Calculations on Cu₆AlBi (space group Pmm2, #25) with PBE yield a heat of formation of 0.03 eV atom⁻¹.